Computed values

Ni7O8 [Cmmm, #65] was studied in r2SCAN+U, where its largest atom-resolved magnetic moment equals 1.66 μB, its saturation magnetic polarisation J_s equals 0.00 T and its energy of the lowest non-ferromagnetic order relative to the ferromagnetic state equals -80.6 meV per magnetic atom.
Within r2SCAN+U, Ba2NdFeO6 [Fm-3m, #225] (remark: 4f moments left out) is found to have a largest atom-resolved magnetic moment of 2.77 μB, a saturation magnetic polarisation J_s of 0.00 T and an energy of the lowest non-ferromagnetic order relative to the ferromagnetic state of -8 meV per magnetic atom.